Calculated properties

Formula	Space group	Case	Theory	Remark	Result
β-Ga<sub>2</sub>O<sub>3</sub>	C2/m	hafnium–beryllium defect pair (Hf<sub>Ga</sub>–Be<sub>Ga</sub>), most favourable atomic arrangement for each defect charge	HSE06	not checked against measurements	relaxation volume for q = +1, E<sub>F</sub> at the VBM 1.4 Å^3; relaxation volume at charge +1, Fermi level at the bottom of the conduction band 8.8 Å^3
CuAu-I ordered InGaAs2	P-4m2	Be on Ga's site next to Te on As's site, an ordered alloy, in its lowest form at each charge	HSE06	not checked against measurements	relaxation volume ΔV<sub>rel</sub> of the 0 charge state -1.2 Å^3; slope of the defect formation energy versus biaxial strain in the (001) plane (tensile positive) for charge state 0 5 meV/%; lower limit over orientations of the formation energy vs. tensile strain slope, [100] uniaxial stress in the tetragonal setting, charge 0 -6 meV/%; max ∂E<sub>form</sub>/∂ε for uniaxial stress along tetragonal [100], tension positive, maximum taken over orientations, charge state q = 0 12 meV/%
tetragonal GeO<sub>2</sub>	-	germanium-site iron (Fe<sub>Ge</sub>), most favourable atomic arrangement for each defect charge	DD-r2SCAN	not checked against measurements	relaxation volume for q = -1, E<sub>F</sub> at the VBM 4.9 Å^3; relaxation volume at charge -1, Fermi level at the bottom of the conduction band -3.4 Å^3
Re	P63/mmc	O trapped at a vacancy, O next to 3 Re	r²SCAN	rough, from a coarse k-mesh	relaxation volume -0.4 Å^3
monoclinic HfO<sub>2</sub>	-	strontium–aluminum defect pair (Sr<sub>Hf</sub>–Al<sub>Hf</sub>), most favourable atomic arrangement for each defect charge	r²SCAN	not checked against measurements	relaxation volume for q = -3, E<sub>F</sub> at the VBM 12.9 Å^3; relaxation volume at charge -3, Fermi level at the bottom of the conduction band 10.3 Å^3; strain derivative of the defect formation energy, dE_f/dε, for biaxial tension in the (001) plane, q = -3, E<sub>F</sub> at the VBM -183 meV/%; dE^f/dε under [100] uniaxial tension, charge state -3, E<sub>F</sub> = E<sub>V</sub> -195 meV/%
baddeleyite (ZrO<sub>2</sub>)	-	niobium–lanthanum defect pair (Nb<sub>Zr</sub>–La<sub>Zr</sub>), most favourable atomic arrangement for each defect charge	HSE06	not checked against measurements	relaxation volume for q = -1, E<sub>F</sub> at the VBM 10.7 Å^3; relaxation volume at charge -1, Fermi level at the bottom of the conduction band 11.3 Å^3
wurtzite GaN	-	fluorine–beryllium defect pair (F<sub>N</sub>–Be<sub>Ga</sub>), most favourable atomic arrangement for each defect charge	r²SCAN	not checked against measurements	relaxation volume for q = +1, E<sub>F</sub> at the VBM -1.2 Å^3; relaxation volume at charge +1, Fermi level at the bottom of the conduction band 4.5 Å^3; strain derivative of the defect formation energy, dE_f/dε, for biaxial tension in the (001) plane, q = +1, E<sub>F</sub> at the VBM -35 meV/%; minimum ∂E<sub>form</sub>/∂ε over orientations, uniaxial tension along [100] with lateral relaxation, charge state +1, Fermi level at E<sub>v</sub> -29 meV/%; maximum strain derivative of the defect formation energy over orientations, uniaxial tension along [100], charge state +1, Fermi level at the VBM 23 meV/%
alpha-quartz SiO<sub>2</sub>	-	vacancy–sulfur defect pair (V<sub>O</sub>–S<sub>O</sub>), most favourable atomic arrangement for each defect charge	r²SCAN	not checked against measurements	relaxation volume ΔV<sub>rel</sub> of the 0 charge state 10.9 Å^3; slope of the defect formation energy versus biaxial strain in the (001) plane (tensile positive) for charge state 0 -48 meV/%; strain derivative of the defect formation energy for uniaxial stress along [100] (tensile strain positive), charge state 0, minimum over defect orientations -59 meV/%; rate of change of the formation energy with uniaxial-stress tensile strain along [100], q = 0, highest value over orientations 18 meV/%
ordered Hf<sub>0.5</sub>Zr<sub>0.5</sub>O<sub>2</sub>	Pc	lanthanum–carbon defect pair (La<sub>Zr</sub>–C<sub>O</sub>), chemically ordered alloy, most stable configuration at every charge state	r²SCAN	not checked against measurements	relaxation volume for q = +1, E<sub>F</sub> at the VBM 16.0 Å^3; relaxation volume at charge +1, Fermi level at the bottom of the conduction band 18.1 Å^3; strain derivative of the defect formation energy, dE_f/dε, for biaxial tension in the (001) plane, q = +1, E<sub>F</sub> at the VBM -390 meV/%; dE^f/dε under [100] uniaxial tension, charge state +1, E<sub>F</sub> = E<sub>V</sub> -243 meV/%
4H-SiC	P63mc	Al on Si's site next to Sc on Si's site, in its lowest form at each charge	DD-r2SCAN	not checked against measurements	relaxation volume for q = -1, E<sub>F</sub> at the VBM 12.8 Å^3; relaxation volume at charge -1, Fermi level at the bottom of the conduction band 12.4 Å^3; strain derivative of the defect formation energy, dE_f/dε, for biaxial tension in the (001) plane, q = -1, E<sub>F</sub> at the VBM -381 meV/%; minimum ∂E<sub>form</sub>/∂ε over orientations, uniaxial tension along [100] with lateral relaxation, charge state -1, Fermi level at E<sub>v</sub> -157 meV/%; maximum strain derivative of the defect formation energy over orientations, uniaxial tension along [100], charge state -1, Fermi level at the VBM -149 meV/%
orthorhombic TiSi<sub>2</sub>	Cmcm	migration of the phosphorus interstitial, at the highest saddle point of the 3D migration path, P with 5 Si and 4 Ti neighbors and host Si off-site, while at the energy minimum P displaces one Si and sits on its site	r²SCAN	rough, from a coarse k-mesh	relaxation volume 18.8 Å^3
cubic Ag	Fm-3m	Sn_Ag at the (111) CTB	r2SCAN (VASP)	-	relaxation volume far from the fault 0.8 Å^3
2H-AlN	-	vacancy–sulfur defect pair (V<sub>N</sub>–S<sub>N</sub>), most favourable atomic arrangement for each defect charge	r²SCAN	not checked against measurements	relaxation volume for q = -1, E<sub>F</sub> at the VBM 14.3 Å^3; relaxation volume at charge -1, Fermi level at the bottom of the conduction band 7.6 Å^3; strain derivative of the defect formation energy, dE_f/dε, for biaxial tension in the (001) plane, q = -1, E<sub>F</sub> at the VBM -335 meV/%; minimum ∂E<sub>form</sub>/∂ε over orientations, uniaxial tension along [100] with lateral relaxation, charge state -1, Fermi level at E<sub>v</sub> -174 meV/%; maximum strain derivative of the defect formation energy over orientations, uniaxial tension along [100], charge state -1, Fermi level at the VBM -70 meV/%
zinc-blende InP	F-43m	Sc on In's site next to a vacancy of In, in the lowest form on its migration path	r²SCAN	a rival form or path lies close; this method missed its lab check	relaxation volume for q = -3, E<sub>F</sub> at the VBM -18.3 Å^3; relaxation volume at charge -3, Fermi level at the bottom of the conduction band -59.3 Å^3
rhombohedral LaAlO3	R-3c	Co on Al's site, in its lowest form at each charge	DD-r2SCAN	rough, as the host's stress is far from linear; not checked against measurements	relaxation volume for q = -1, E<sub>F</sub> at the VBM 9.1 Å^3; relaxation volume at charge -1, Fermi level at the bottom of the conduction band 10.5 Å^3
zinc-blende GaAs	F-43m	Mg on Ga's site next to interstitial H, in its lowest form at each charge	HSE06	-	relaxation volume ΔV<sub>rel</sub> of the 0 charge state 16.5 Å^3; biaxial strain coefficient of the defect formation energy ((001) plane, tensile positive), lowest value over all orientations, charge state 0 -91 meV/%; largest (most positive or least negative) strain derivative of the formation energy among defect orientations, (001) biaxial tension, q = 0 -75 meV/%; strain derivative of the defect formation energy for uniaxial stress along [110] (tensile strain positive), charge state 0, minimum over defect orientations -45 meV/%; rate of change of the formation energy with uniaxial-stress tensile strain along [110], q = 0, highest value over orientations -28 meV/%